Simulation summary

crystal  system  functional  change in defect formation energy at -1.5% volumetric strain under hydrostatic deformation, charge state 0 [meV]  change in defect formation energy at +1.5% volumetric strain under hydrostatic deformation, charge state 0 [meV]  change in defect formation energy at -2% biaxial strain in the (001) plane, most favorable orientation, charge state 0 [meV]  change in defect formation energy at +2% biaxial strain in the (001) plane, most favorable orientation, charge state 0 [meV]  strain-induced shift in formation energy for the lowest-energy defect orientation, uniaxial stress along [110], -1% strain, q = 0 [meV]  strain-induced shift in formation energy for the lowest-energy defect orientation, uniaxial stress along [110], +1% strain, q = 0 [meV]
c-Si  nearest-neighbor Te_Si–Zn_Si pair, lowest-energy configuration for each charge state  DFT-HSE06  131  -130  209  -230  43  -58